Calculated properties

[DFT-PBEsol] tetragonal ordered Mg0.5Cd0.5S [I-42d, tetragonal]: calculated minimum vertical band gap = 2.101 eV
[DFT (r2SCAN)] orthorhombic ordered BaSe0.5S0.25Te0.25 [Pmmm, orthorhombic]: V/N = 37.6 Å³ per atom
[HSE06+D3] monoclinic SSeSi [P21, monoclinic]: calculated energy band gap = 3.76 eV
[HSE12] orthorhombic Nb2TaV2 [Cmcm, orthorhombic] (remark: doubtful: it relaxed to a cell whose proportions differ from the given one's by over 8%): density of states within about 0.4 eV of the Fermi energy = 0.962 states/eV per atom, energy of mixing ΔE_mix (reference states: Ta3V2 and Nb3V2, both in space group I4/mmm) = 2.676 meV atom⁻¹
[DFT-PBEsol] Pt10SnGe [P-1]: bulk modulus B = 244 GPa
[hybrid DFT (HSE06)] tetragonal CTa4 [I41/amd, tetragonal]: calculated energy band gap = 0.00 eV
[DFT-PBEsol] trigonal BaMg2O3 [P-3m1, trigonal]: lowest optical-branch frequency at the BZ center (negative for an imaginary mode) = 75.28 cm^-1, average ε_∞ = 4.231, long-wavelength refractive index n_∞ averaged over polarisation directions = 2.057
[OFR2] rhombohedral CGe4Si5 [R3m, rhombohedral]: density of states within about 0.2 eV of the Fermi energy = 0.059 states/eV per atom
[DFT-PBEsol] Mg3Hf5ZrN3 [Cm]: crystal density = 8.944 g/cm^3, average nearest-neighbor distance = 2.455 Å, unit cell dimension a = 5.556 Å, b lattice parameter = 9.633 Å, c = 7.849 Å, conventional unit-cell parameter β = 103.8 degrees
[TPSS] cubic Hf3NZr [Pm-3m, cubic]: V/N = 18.1 Å³ per atom
[DFT (LDA)] InSbS3 [C2/m], -1% biaxial strain in the (100) plane: V/N = 23.0 Å³ per atom
[MACE-MPA-0 (machine-learned potential)] orthorhombic ordered Mg0.25Zn0.75S0.75Te0.25 [Pmn21, orthorhombic]: lowest optical-branch frequency at the BZ center (negative for an imaginary mode) = 56.81 cm^-1
[MVS] monoclinic ordered Sn0.5Si2.5N4 [Pm, monoclinic]: direction-averaged hole mass m_h (harmonic mean) = 1.185 m0
[DFT-PBEsol] orthorhombic Cu3S2Te2V [Cmm2, orthorhombic]: direction-averaged hole mass m_h (harmonic mean) = 0.400 m0
[hybrid DFT (HSE06)] tetragonal ordered Ge0.375Si0.625 [I-42m, tetragonal]: E_form = 0.01 eV/atom
[PBEsol+D3(BJ)] LaCuAl2Ga [I4mm]: density of states within about 0.2 eV of the Fermi energy = 0.275 states/eV per atom
[hybrid DFT (HSE06)] Y2CuZnBi2O2 [P-4m2]: V/N = 20.1 Å³ per atom
[OFR2] orthorhombic AsB3PSb [Imm2, orthorhombic]: V/N = 14.4 Å³ per atom
[PET-MAD-S 1.6 (machine-learned potential)] Rb4IBr3F4 [Amm2]: E_form = -2.05 eV/atom
[DFT-PBEsol] monoclinic Au5Cr [P2/m, monoclinic] (remark: not the ground state; doubtful: it relaxed to a cell whose proportions differ from the given one's by over 8%): V/N = 16.6 Å³ per atom
[PET-OMat-S (machine-learned potential)] hexagonal Al6HfY [P-6m2, hexagonal]: V/N = 18.2 Å³ per atom
[DFT-PBEsol] tetragonal Sb2SiZn [I-42d, tetragonal]: electron effective mass = 0.15 m0
[DFT-PBEsol] monoclinic aluminum arsenate [P2/c, monoclinic]: isotropic shear modulus μ (Hill approximation) = 144.0 GPa, E_Hill = 357.5 GPa, Poisson's ratio (Voigt–Reuss–Hill average) = 0.241, isotropic aggregate V_P = 9.039 km/s, shear sound speed (polycrystalline) = 5.277 km/s
[DFT (r2SCAN)] orthorhombic N2RuTiV2 [Imm2, orthorhombic]: crystal density = 7.052 g/cm^3, average nearest-neighbor distance = 1.999 Å, unit cell dimension a = 3.989 Å, b lattice parameter = 4.195 Å, c = 7.848 Å, V-site bond length averaged over the 3 nearest neighbours = 1.991 Å